Simulation summary

We ran MS0 on the (100) surface of PdAgO2 (C2/m) (17.2 Å film) and found that its E_vac − E_VBM is 4.3 eV.
When the (010) surface of VS (Pnma) (4.7 Å film) is calculated with HSE06 (remark: doubtful), the E_vac − E_VBM is 4.2 eV.
When a (100)-oriented Sn5SSe4 surface (C2/m, No. 12) (12.1 Å slab) is calculated with HLE16, the E_vac − E_VBM is 6.0 eV.
We ran LDA on a (11-20)-oriented GaBP2 surface (P3m1, No. 156) (3.5 Å slab) and found that its E_vac − E_VBM is 5.7 eV.
We ran r2SCAN on a (110)-oriented SnGe3 surface (Imm2, No. 44) (H-passivated thin film, t = 11.9 Å) and found that its E_vac − E_VBM is 4.5 eV.
When the (110) surface of CaSiN2 (I-42d) (9.2 Å film) is calculated with vdW-DF3-opt1, the E_vac − E_VBM is 4.6 eV.
We ran PBEsol on the (11-20) surface of CsClF6 (R-3m) (5.7 Å film) and found that its E_vac − E_VBM is 7.9 eV.
When the (010) surface of Ga2AlB2P5 (Cm) (3.5 Å film) is calculated with HSE06, the E_vac − E_VBM is 6.1 eV.